DFT results

r2SCAN's bands fitted to HSE06's (with spin-orbit coupling) run on CaCdZnSb₂ (space group P3m1, no. 156), temperature: 300, bands: hse06, carriers: electrons, doping: 19 finished: E_g used (HSE06+SOC) = 0.35 eV
r2SCAN run on BP₄O₇N₃ (space group Cc, no. 9) finished: average volume per atom = 11.7 Å³/atom